DFT results

Task: estimate the HSE06 hybrid DFT result for La_Ba in Ba2SrHf2O7 (I4/mmm, no. 139) (substituted fraction x = 1/4) (remark: doubtful: it includes the strain energy of another functional's geometry).
Answer: substitutional energy 1.11 eV

Q: What does DFT (PBEsol) give for Mn_V (12-fold site) in LaVOSe2 (C2/m, no. 12) (substituted fraction x = 1/6)?
A: The substitutional energy is 0.84 eV.

Q: What does r2SCAN meta-GGA give for LaZnAl (C2/m, no. 12)?
A: The lattice constant a is 10.73 Å, the cell length b is 4.665 Å, the length of lattice vector c is 7.680 Å, the ρ is 5.550 g/cm³, the avg. NN distance rNN is 2.822 Å and the lattice parameter β (conventional cell) is 134.0 deg.

Task: estimate the DFT (PBEsol) result for NiB (1 1 0) (Pnma, no. 62) (7.8 Å thick film).
Answer: work function Φ 5.34 eV

Q: What does DFT (PBEsol) give for Co2CuSn4 (R-3m, no. 166)?
A: The ΔHf is -0.09 eV/atom.

Task: estimate the r²SCAN+D3(BJ) result for S_Se (site 1 of 8) in Ta2WMoSe8 (P3m1, no. 156) (substituted fraction x = 1/24).
Answer: lattice constant a 3.369 Å, length of lattice vector c 25.89 Å, ⟨dNN⟩ (dopant site, 3-fold coordination) 2.448 Å and volume change per atom -0.424 %

Q: What does DFT (PBEsol) give for HfNbMn2 (Fm-3m, no. 225)?
A: The c12 is 117.5 GPa, the c44 is 54.13 GPa, the maximum atom-resolved spin moment is 0.291 μB, the VRH Poisson's ratio is 0.331, the polycrystalline P-wave velocity is 5.321 km/s and the aggregate shear-wave velocity VS is 2.672 km/s.

Q: What does PET-MAD-S 1.6 (machine-learned potential) give for YRuRhSn (F-43m, no. 216)?
A: The bulk modulus B0 is 146 GPa.

Task: estimate the DFT (PBEsol) result for MgPb2S2Se (P-3m1, no. 164).
Answer: ΔHf -0.80 eV/atom

Q: What does HSE06 hybrid DFT give for S_Br (site 2 of 2) in Cs5HBr4 (Fmmm, no. 69) (substituted fraction x = 1/12)?
A: The maximum atom-resolved spin moment is 0.751 μB.

Experimentally, bulk ScBr3 (R-3) has an optical gap of 3.5 eV (p to d band edge, approximate, optical absorption).
Q: What does HSE12 give for a 2D sheet of ScBr3 (R-3, no. 148) (1 ML)?
A: The computed min. direct gap is 4.884 eV.

Q: What does HSE06 hybrid DFT give for a (001) surface slab of Co3PtNi2 (thickness ≈ 10 Å, Ru substituted for the outermost Co)?
A: The computed bandgap is 0.00 eV.

Q: What does rev-vdW-DF2 give for Al_Si in Ta2RuSi2 (C2/m, no. 12) (substituted fraction x = 1/12) (remark: doubtful: it includes the strain energy of another functional's geometry)?
A: The substitutional energy is 0.79 eV.

Q: What does PET-OMAD-S (machine-learned potential) give for Ti_Ca in CaNiAsN (P4/nmm, no. 129) (substituted fraction x = 1/8)?
A: The substitutional energy is 0.51 eV.

Q: What does r2SCAN meta-GGA give for the (010) surface of WAlO4 (Cmmm) (13.3 Å film)?
A: The surface energy is 0.97 J/m^2.

Task: estimate the DFT (PBEsol) result for neutral antisite vanadium on the Ti sublattice (site 1 of 2) in Ti3VN4 (Cmmm, no. 65) (supercell of 32 atoms).
Answer: D(E) averaged from about 0.4 eV below to about 0.4 eV above EF 0.515 states/eV per atom

Task: estimate the HSE06 hybrid DFT result for MoSi2 (0 0 1) (Pnma, no. 62) (12.5 Å thick film) (remark: doubtful: it includes the strain energy of another functional's geometry).
Answer: surface energy 2.93 J/m^2

Q: What does HSE06+D3(BJ) give for Sb_Pt in PtS2O8 (C2/m, no. 12) (substituted fraction x = 1/4)?
A: The computed HOMO-LUMO gap is 1.360 eV, the cell spin magnetic moment is 1 μB and the maximum atom-resolved spin moment is 0.372 μB.

Q: What does r²SCAN+rVV10 give for CaPtZnAl2 (I4mm, no. 107)?
A: The volume is 18.9 Å3/atom.

Q: What does r²SCAN+D3(BJ) give for a sheet of Hf2TaSn2Se10 (C2/m) (1 layer)?
A: The ΔHf is -0.87 eV/atom.

Q: What does DFT-LDA give for Ga15NiSb16 (I-43m, no. 217) (remark: doubtful: the moment doesn't fit the electron count, so bands are partly filled on this k-mesh)?
A: The maximum atom-resolved spin moment is 0.710 μB.

Q: What does PET-MAD-S 1.6 (machine-learned potential) give for a neutral P vacancy in Y3PBi2 (P-3m1) (24-atom cell, from the pure elements)?
A: The ΔEf is 4.18 eV.

Task: estimate the r²SCAN+rVV10 result for a neutral Hf vacancy in MgHfPt2Sb2 (Fdd2) (24-atom cell, from the pure elements).
Answer: ΔEf 3.47 eV

Task: estimate the PET-OMAD-S (machine-learned potential) result for Sr3Rh4Zn2 (1 1 0) (C2/m, no. 12) (8.0 Å thick film).
Answer: surface energy 1.08 J/m^2

Task: estimate the DFT (PBEsol) result for Ag_Mn in MnFe2Al (I4/mmm, no. 139) (substituted fraction x = 1/8).
Answer: substitutional energy 2.60 eV

Task: estimate the r2SCAN meta-GGA result for Sb_Se (4-fold site) in Rb2ThAg2Se4 (C2/m, no. 12) (Sb doping level: 8.33%).
Answer: lattice constant a 15.92 Å, cell length b 4.316 Å, length of lattice vector c 8.294 Å, ⟨dNN⟩ (dopant site, 4-fold coordination) 2.893 Å and volume change per atom 1.714 %

Q: What does r²SCAN0 give for Gd_Ca in ilmenite-type CaSnO3 (Gd doping level: 12.5%) (remark: doubtful)?
A: The cell spin magnetic moment is 7 μB and the maximum atom-resolved spin moment is 6.949 μB.

Q: What does PBEsol+DMFT give for V4Fe4Ir5 (I4/m, no. 87)?
A: The computed bandgap is 0.00 eV.

Task: estimate the r2SCAN meta-GGA result for the (100) surface of CaTiIr2Ge (I-4m2) (8.1 Å film).
Answer: work function Φ 3.72 eV

Q: What does HSE06 hybrid DFT give for YCuAs2 (I4/mmm) (remark: doubtful: it includes the strain energy of another functional's geometry)?
A: The ΔHf is -0.96 eV/atom.

Q: What does revTPSS give for the (100) surface of Cs4Cl3Br (I4/mmm) (10.5 Å film)?
A: The ionisation energy is 5.66 eV.

Q: What does SCAN give for V_Mg⁰ (site 2 of 2) in Mg4SnSiO8 (P3m1, no. 156) (supercell size: 42 atoms, reference: pure elements) (remark: doubtful: it includes the strain energy of another functional's geometry)?
A: The ΔEf is 10.79 eV.